MgFeO2 (magnesium iron oxide) (R-3m), +0.8% (0001) biaxial strain / PET-OMat-S (machine-learned potential) / strain-induced change in total energy: 1.143 meV/atom / average in-plane stress (tensile positive): 2.256 GPa